r2SCAN+rVV10 run on S-covered (0.6 per nm²) rearranged C54-TiSi2(001), starting from the bare surface, reaction 1/2 S2(g) → S(surface), 1.57 nm² supercell (remark: not checked against measurements; a rebuilt layer, which a real surface needn't reach) finished: mean differential reaction energy over the range from zero to this coverage = -3.01 eV
ωB97M-V/SMD//B3LYP-D4 run on the aqueous cleavage of the Si-N bond of Si(SiH3)2(NH2)-NHSiH3 (a cluster model of silicon-rich nitride) by OH⁻, 3 further explicit waters, etchant at 1 mol/L, associative path (remark: this method missed its lab check) finished: ΔG(INT3, adduct) vs. separated reactants at 25 °C = 12.3 kJ mol⁻¹, free energy ΔG of the fourth reaction intermediate referenced to infinitely separated reactants (adduct, 25 °C) = 38.4 kJ mol⁻¹, Gibbs energy of the fifth transition state relative to the separated reactants (2 Si-N bonds break and H transfer, 25 °C) = 38.7 kJ/mol, product-complex free energy at 25 °C, referenced to the free reactants = -25.2 kJ mol⁻¹
rev-vdW-DF2 run on clean monoclinic ZrO2(001), ordered monolayer of the alcohol C4H10O (R-OH → RO* + H*, R = butyl, H* on a surface anion), Γ = 3.73 molecules nm⁻², 1/cell finished: number of gauche defects in the chains = 0 per cell, mean count of surface attachment bonds = 2 per molecule, average distance from the adsorbate's O to the surface Zr atoms it is bonded to = 2.17 Å
r2SCAN+rVV10 run on glassy Hf2Si2O5N2, reaction Si-N + H2 → Si-H + H-N of one molecule with one Si-N bond, at one 1.71 Å bond picked for a low transition state, with the attacked Si bonded to 2 O and 2 N, and the leaving N to 1 Si and 3 Hf at angles of 84°, 123° and 134° to the bond, with the molecule beside it, before it reacts (remark: a learned potential made the glass) finished: atoms-in-molecules (AIM) charge on the Si undergoing attack = 3.16 e, Bader effective charge of the departing N atom = -1.93 e, q_Bader(attacking H of the molecule) = 0.02 e, Bader charge on the transferred H atom = -0.05 e